First-principles data

triclinic Al$_4$Ga$_4$NP$_7$ (P1), Zn$_{\mathrm{Ga}}$ defect (site 1 of 4), 1 in 8 | r2SCAN | calculated largest energy gap near the Fermi level: 0.472 eV | calculated HOMO-LUMO gap: 0.000 eV
monoclinic CuBaSi$_2$P$_3$ (P2$_1$/m), Al$_{\mathrm{Si}}$ defect, 1 in 8 | HSE06 | calculated largest energy gap near the Fermi level: 0.783 eV | calculated HOMO-LUMO gap: 0.000 eV
Cd6Se5Te (Pmm2), neutral Cd vacancy (site 4 of 4), 24-atom cell | PBEsol | calculated largest energy gap near the Fermi level: 0.660 eV | calculated HOMO-LUMO gap: 0.000 eV
monoclinic AlGa$_3$P$_2$Sb$_2$ (Pm) | GW (G0W0 from r2SCAN) | calculated largest energy gap near the Fermi level: 0.524 eV | calculated HOMO-LUMO gap: 0.524 eV
trigonal Zn$_7$MgS$_7$Se (P3m1), Br$_{\mathrm{S}}$ defect (site 6 of 7), 1 in 21 | vdW-DF3-opt1 | calculated largest energy gap near the Fermi level: 1.095 eV | calculated HOMO-LUMO gap: 0.000 eV
andalusite (Al2SiO5), Bi substituting for Al (6-fold site), 1 in 8 | r2SCAN0 | calculated largest energy gap near the Fermi level: 5.965 eV | calculated HOMO-LUMO gap: 5.965 eV; vs observed: undoped Al2SiO5 (andalusite, Pnnm): band gap 9.2 eV (300 K, normal-incidence specular reflectance)
trigonal GaTl$_2$LiF$_6$ (P$\bar{3}$m1) | HSE06 | calculated largest energy gap near the Fermi level: 6.197 eV | calculated HOMO-LUMO gap: 6.197 eV
akimotoite (MgSiO3) (R-3), Be substituting for Si, 1 in 14 | HSE06 | calculated largest energy gap near the Fermi level: 5.798 eV | calculated HOMO-LUMO gap: 1.197 eV | total spin moment per cell: 2 μ_B | largest atomic spin magnetic moment: 0.525 μ_B; vs observed: undoped MgSiO3 (enstatite, Pbca): band gap 8.8 eV (300 K, normal-incidence specular reflectance)
Ga5AlN6 (Pmm2) | HSEsol | calculated largest energy gap near the Fermi level: 3.286 eV | calculated HOMO-LUMO gap: 3.286 eV
RbAlS2 (C2), neutral S vacancy (4-fold site), 32-atom cell | HSE06 | calculated largest energy gap near the Fermi level: 3.116 eV | calculated HOMO-LUMO gap: 3.116 eV
RbH3O2 (Cmc21), K substituting for Rb, 1 in 6 | evGW0@r2SCAN | calculated largest energy gap near the Fermi level: 7.425 eV | calculated HOMO-LUMO gap: 7.425 eV
tetragonal ordered Si$_{0.5}$Ge$_{0.5}$ (P$\bar{4}$m2) | WC | calculated largest energy gap near the Fermi level: 0.309 eV | calculated HOMO-LUMO gap: 0.309 eV; vs observed: Si0.5Ge0.5 (alloy, amorphous): optical gap 1.43 eV (film, hydrogenated a-Si,Ge:H, about 50 at.% Ge, magnetron sputtered, Tauc plot)
Ga6P2As3Sb (Pmm2) | HSE06 | calculated largest energy gap near the Fermi level: 1.153 eV | calculated HOMO-LUMO gap: 1.153 eV
orthorhombic In$_4$NP$_3$ (Pmm2), V$_{\mathrm{N}}$ (q = 0) defect, 32-atom cell | CAM-B3LYP (remark: doubtful: the moment doesn't fit the electron count, so bands are partly filled on this k-mesh) | calculated largest energy gap near the Fermi level: 0.442 eV | calculated HOMO-LUMO gap: 0.000 eV | total spin moment per cell: 0.750 μ_B | largest atomic spin magnetic moment: 0.053 μ_B
pyrite-type lead dioxide (Pa$\bar{3}$) | HISS | calculated largest energy gap near the Fermi level: 0.819 eV | calculated HOMO-LUMO gap: 0.819 eV; vs observed: PbO2 (β, P42/mnm): optical gap 1.7 eV
KCuBi2S4 (P21) | HSE06 | calculated largest energy gap near the Fermi level: 1.585 eV | calculated HOMO-LUMO gap: 1.585 eV
hexagonal BaLiSb (P6$_3$/mmc), Zn$_{\mathrm{Li}}$ defect, 1 in 8 | HSE06 (remark: doubtful) | calculated largest energy gap near the Fermi level: 0.768 eV | total spin moment per cell: 0.250 μ_B | largest atomic spin magnetic moment: 0.003 μ_B
In2Ga4P5Sb (Cm), neutral In vacancy (next to 4 P), 36-atom cell | r2SCAN0 (remark: doubtful: the k-mesh, or the interpolation on it, may be too coarse) | calculated largest energy gap near the Fermi level: 0.982 eV
triclinic AuPSe$_4$ (P$\bar{1}$), Te$_{\mathrm{Se}}$ defect (site 3 of 4), 1 in 24 | r2SCAN+D4 | calculated largest energy gap near the Fermi level: 0.962 eV | calculated HOMO-LUMO gap: 0.962 eV
rhombohedral IrSr$_4$O$_6$ (R$\bar{3}$c), Cl$_{\mathrm{O}}$ defect, 8.33% Cl | HSE06 | calculated largest energy gap near the Fermi level: 1.861 eV | calculated HOMO-LUMO gap: 1.494 eV | total spin moment per cell: 1 μ_B | largest atomic spin magnetic moment: 0.561 μ_B
tetragonal Ga$_2$S$_2$Te (I4$_1$md), As$_{\mathrm{Te}}$ defect, 1 in 6 | HSE06 (remark: doubtful) | calculated largest energy gap near the Fermi level: 1.499 eV
monoclinic HgNaSe (C2/m), Na$_{\mathrm{Hg}}$ (q = 0) defect, 24-atom cell | HSE06 (remark: doubtful) | calculated largest energy gap near the Fermi level: 0.964 eV
scheelite-type SrMoO4 (I41/a) | DD-RSH-CAM | calculated largest energy gap near the Fermi level: 7.302 eV | calculated HOMO-LUMO gap: 7.302 eV
cubic TiSiO$_4$ (titanium orthosilicate) (F$\bar{4}$3m) | HSE06 | calculated largest energy gap near the Fermi level: 5.861 eV | calculated HOMO-LUMO gap: 5.861 eV
monoclinic AlIn$_2$Sc$_3$N$_6$ (P2/m), V$_{\mathrm{N}}$ (q = 0) defect (next to 2 In and 4 Sc), 24-atom cell | HSE06 | calculated largest energy gap near the Fermi level: 0.615 eV | calculated HOMO-LUMO gap: 0.000 eV
triclinic AgNaCl$_6$ (P$\bar{1}$), Na$_{\mathrm{i}}$ (q = 0) defect, 32-atom cell | DD-RSH-CAM (remark: doubtful) | calculated largest energy gap near the Fermi level: 1.238 eV
orthorhombic HgCd$_2$MgTe$_4$ (Amm2), V$_{\mathrm{Te}}$ (q = 0) defect (next to 2 Cd and 2 Mg), 32-atom cell | r2SCAN | calculated largest energy gap near the Fermi level: 1.002 eV | calculated HOMO-LUMO gap: 1.002 eV
In3GaSe3S, Cd substituting for Ga (next to 1 In, 1 S and 2 Se) in a sheet, 1 in 4 | HSE06 | calculated largest energy gap near the Fermi level: 1.041 eV | calculated HOMO-LUMO gap: 0.808 eV | total spin moment per cell: 1 μ_B | largest atomic spin magnetic moment: 0.130 μ_B
monoclinic Zn$_4$Be$_2$SeTe$_5$ (Cm) | HSE06 | calculated largest energy gap near the Fermi level: 2.279 eV | calculated HOMO-LUMO gap: 2.279 eV
rhombohedral Sn$_3$GeSi$_2$N$_8$ (R3m), C$_{\mathrm{N}}$ defect (next to 2 Si and 2 Sn), 1 in 16 | r2SCAN | calculated largest energy gap near the Fermi level: 0.849 eV | calculated HOMO-LUMO gap: 0.000 eV
Cs2TiBr5I (I4mm) | SCAN0 | calculated largest energy gap near the Fermi level: 3.191 eV | calculated HOMO-LUMO gap: 3.191 eV
trigonal GeSb$_4$S$_7$ (P$\bar{3}$m1), V$_{\mathrm{S}}$ (q = 0) defect (site 1 of 4), 36-atom cell | rev-vdW-DF2 | calculated largest energy gap near the Fermi level: 0.484 eV | calculated HOMO-LUMO gap: 0.484 eV